Calculated properties

1. Tl2ZnSe4 (P1): vdW-DF-cx magnetic moment 0.00 μB per atom